## LuFe₂Si₂ [I4/mmm], (100) facet, thickness t = 5.8 Å
HSE results
DOS within ~0.2 eV of EF: 0.286 states/eV per atom
spin polarization near EF: 37.95 %
largest single-site spin moment (m_max): 2.693 μB